Br-covered Pd(111) at a coverage of 3.8 Br atoms/nm², starting from the clean surface, reaction 1/2 Br2(g) → Br(surface), surface unit cell of 0.79 nm² by r²SCAN+rVV10 (remark: this method missed its lab check; its electronic state is in doubt; r2SCAN+rVV10's magnetism here may be an artefact) → average reaction energy from zero to this coverage -2.13 eV, avg. reaction energy, initial coverage 1.3 nm⁻², final coverage as stated -2.12 eV
sapphire (Al$_2$O$_3$), Ga substitutional on Al adjacent to an Al-site vacancy (Ga$_\text{Al}$–V$_\text{Al}$), charge -1, spin 1, about C1 symmetry, nucleus: O with 4 Al at 1.86 to 2.01 Å, 2.5 Å from the atom with the most spin by PBEsol on HSE06 geometries (remark: the sign means little, as η is near 1) → e²qQ/h for ¹⁷O -0.94 MHz